## GaAlB2P4 in Amm2
Hartree-Fock+SOC results
volume: 16.4 Å³ per atom

## AlBAs2 in P-4m2, tetragonal
AM05 results
volume: 18.0 Å³ per atom

## Rh2CuGa in Fm-3m
GGA-PBEsol results
volume: 12.9 Å³ per atom

## Sn2ClF5 in I4mm, tetragonal
SCAN0 results
volume: 21.9 Å³ per atom